DFT results

PdAuAg2Sn6 (P2), +0.8% uniaxial strain along [100] by PET-OMat-S (machine-learned potential) (remark: doubtful: it relaxed to a cell whose proportions differ from the given one's by over 8%) => strain energy 0.085 meV per atom, σ (uniaxial, tension positive) 0.167 GPa
Sc2Hf6AsP3 (Amm2) by TM => electronic density of states near the Fermi level (within about 0.4 eV) 0.631 states/eV per atom